Calculated properties

When GeYZn<sub>2</sub> (No. 123) (under biaxial strain of +2.4% in the (001) plane) is calculated with r2SCAN+rVV10, the density of states within about 0.2 eV of the Fermi energy is 0.278 states/eV per atom and the ⟨v<sub>F</sub>⟩ is 9.545 10⁵ m/s.
We ran DFT-PBEsol on AlAuPdZr (No. 216) and found that its E<sub>form</sub> is -0.7 eV atom⁻¹.
We ran DFT-r2SCAN on SrCaAuAs (F-43m) and found that its directionally averaged hole effective mass (harmonic mean) is 0.147 m_0, its arithmetic mean of the Voigt and Reuss shear moduli is 27.11 GPa, its E<sub>Hill</sub> is 69.06 GPa, its C11 is 115.1 GPa and its C12 is 18.85 GPa.
We ran DFT (LDA) on Ga<sub>3</sub>In<sub>3</sub>S<sub>3</sub>SeTe<sub>2</sub> (No. 157) and found that its cell volume per atom is 26 Å³ per atom.
We ran DFT-r2SCAN on Ba<sub>2</sub>H<sub>6</sub>Ru (No. 225) (remark: without LO-TO splitting) and found that its maximum zone-center phonon frequency (no LO-TO splitting) is 1724 cm-1.
We ran DFT-r2SCAN on Mg<sub>2</sub>OS (No. 122) and found that its E<sub>form</sub> is -2.2 eV atom⁻¹.
We ran PET-OMat-S (machine-learned potential) on AlAs<sub>4</sub>Ga<sub>2</sub>In (No. 38) (under uniaxial strain of -3% in the [100] direction, other dimensions fixed) and found that its ΔE vs. the undeformed cell is 8.008 meV per atom and its stress along the uniaxial loading direction (positive for tension) is -3.475 GPa.
When Co2MnIn (Fm-3m) is calculated with DFT-r2SCAN, the softest optical mode frequency at q = 0 (negative if unstable) is 172.2 cm-1.
When PdAg (Pm-3m) is calculated with DFT (LDA), the cell volume per atom is 15 Å³ per atom.
When As<sub>3</sub>B<sub>2</sub>Ga<sub>2</sub>Sb (No. 160) is calculated with WC (remark: doubtful: the gap is so narrow that the bands may be crossed or inverted), the calculated smallest valence-to-conduction band gap at the same k-point is 0.030 eV.
When Ag<sub>5</sub>Cu<sub>3</sub> (No. 123) (under uniaxial strain of +1.5% in the [110] direction, other dimensions fixed) is calculated with EAM (force field) (remark: without LO-TO splitting), the maximum zone-center phonon frequency (no LO-TO splitting) is 231 cm-1.
We ran DFT-PBEsol on C<sub>3</sub>V<sub>2</sub>W<sub>2</sub> (No. 44) and found that its softest optical mode frequency at q = 0 (negative if unstable) is 83.11 cm-1.